DFT results

Calculations on ScAlO3 (space group R3c) with B3LYP yield a calculated smallest valence-to-conduction band gap at the same k-point of 6.922 eV.

With PBEsol+D3(BJ), we obtain for CdZn5S4Se2 (space group P3m1) (under uniaxial strain of -0.8% in the [1-100] direction) a calculated smallest valence-to-conduction band gap at the same k-point of 1.128 eV.